Formula & Symmetry & Functional & Result & observed \\
\hline
Zr$_{36}$TaGe$_{17}$N$_{18}$ & No. 187 & DFT-PBEsol & density 7.36 g/cm³; energy above competing phases 130 meV/atom; states at Fermi level 0.43 per eV per atom & - \\
La$_{4}$AsTe$_{7}$ & No. 115 & r2SCAN+rVV10 & density 6.83 g/cm³; energy above competing phases 12 meV/atom; cohesive energy 4.73 eV/atom; states at Fermi level 0.15 per eV per atom & - \\
Ca5AlTi3TaSi5O25 & P-1 & hybrid DFT (HSE06) & density 3.94 g/cm³; energy above competing phases 3 meV/atom & - \\
AgBi$_{11}$In$_{20}$Se$_{48}$ & No. 1 & r2SCAN+rVV10 & density 6.19 g/cm³; energy above competing phases 88 meV/atom; cohesive energy 3.16 eV/atom & - \\
BaMg$_{2}$N$_{2}$ & No. 164 & DFT (r2SCAN) & density 4.52 g/cm³; energy above competing phases 79 meV/atom; cohesive energy 3.75 eV/atom & - \\
NdBi & Fm-3m & DFT (r2SCAN) & density 8.52 g/cm³; energy above competing phases -256 meV/atom; states at Fermi level 0.12 per eV per atom & - \\
Ag$_{2}$In$_{2}$GeS$_{6}$ & No. 9 & DFT (r2SCAN) & density 4.54 g/cm³; energy above competing phases 1 meV/atom; cohesive energy 3.44 eV/atom & density = 4.6604 g/cm³ (monoclinic, calculated from X-ray cell, X-ray diffraction) \\
AlTi$_{3}$N$_{4}$ & No. 221 & r2SCAN+rVV10 & density 5.10 g/cm³; energy above competing phases 165 meV/atom; cohesive energy 6.48 eV/atom; states at Fermi level 0.36 per eV per atom & - \\
ScMg$_{2}$Ag & No. 225 & DFT (r2SCAN) & density 4.23 g/cm³; energy above competing phases 83 meV/atom; cohesive energy 2.65 eV/atom; states at Fermi level 0.40 per eV per atom & - \\
La$_{3}$NbSb$_{5}$ & No. 193 & r2SCAN+rVV10 & density 7.47 g/cm³; energy above competing phases 42 meV/atom; cohesive energy 4.80 eV/atom; states at Fermi level 0.43 per eV per atom & - \\
Mo$_{3}$I$_{8}$ & No. 14 & r2SCAN+rVV10 & density 5.57 g/cm³; energy above competing phases 13 meV/atom; cohesive energy 3.07 eV/atom & - \\
BaOsGa$_{3}$ & No. 221 & DFT-PBEsol & density 7.96 g/cm³; energy above competing phases 0 meV/atom; states at Fermi level 0.40 per eV per atom & - \\
ScGe$_{3}$ & No. 63 & r2SCAN+rVV10 & density 5.97 g/cm³; energy above competing phases 40 meV/atom; cohesive energy 4.52 eV/atom; states at Fermi level 0.31 per eV per atom & - \\
Nb15SiB16 & Cmm2 & DFT (r2SCAN) & density 7.34 g/cm³; energy above competing phases 98 meV/atom; cohesive energy 6.99 eV/atom; states at Fermi level 0.18 per eV per atom & - \\
Ag8Au3 & C2/m & r2SCAN+rVV10 & density 12.91 g/cm³; energy above competing phases 1 meV/atom; cohesive energy 3.40 eV/atom; states at Fermi level 0.25 per eV per atom & - \\
Nb6NiRh & Pm-3 & DFT (r2SCAN) & density 8.95 g/cm³; energy above competing phases 33 meV/atom; cohesive energy 6.28 eV/atom; states at Fermi level 0.76 per eV per atom & - \\
InSbTe3 & R3m & r2SCAN+rVV10 & density 6.40 g/cm³; energy above competing phases 15 meV/atom; cohesive energy 2.85 eV/atom & - \\
MnFeSiO4 & Pnma & r2SCAN+U & density 4.27 g/cm³; energy above competing phases 8 meV/atom & density = 4.249 g/cm³ (olivine, 298 K, X-ray diffraction) \\
Cs3Au2 & Pnma & DFT (r2SCAN) & density 5.42 g/cm³; energy above competing phases 28 meV/atom; cohesive energy 2.05 eV/atom; states at Fermi level 0.83 per eV per atom & - \\
orthorhombic antiperovskite Ca$_{3}$GeO & No. 62 & DFT (r2SCAN) & density 3.32 g/cm³; energy above competing phases -21 meV/atom; cohesive energy 4.34 eV/atom & - \\
NaBO2 & R-3c & DFT (r2SCAN) & density 2.56 g/cm³; energy above competing phases -30 meV/atom; cohesive energy 5.66 eV/atom & density = 2.46 g/cm³ (298 K) \\
LaMgPdSi$_{2}$ & No. 129 & r2SCAN+rVV10 & density 5.43 g/cm³; energy above competing phases 42 meV/atom; cohesive energy 4.78 eV/atom; states at Fermi level 0.28 per eV per atom & - \\
Na$_{2}$CuTaSe$_{4}$ & No. 111 & DFT (r2SCAN) & density 3.48 g/cm³; energy above competing phases 38 meV/atom; cohesive energy 3.97 eV/atom & - \\
HfCoAs & No. 62 & DFT-PBEsol & density 12.00 g/cm³; energy above competing phases -176 meV/atom; states at Fermi level 0.12 per eV per atom & - \\